Computed values

Q: What does DFT (PBEsol) give for ordered Hf0.5Zr0.5N (P4/nmm)?
A: The minimum optical phonon frequency ω_min at the Γ point (imaginary modes negative) is 116.0 1/cm.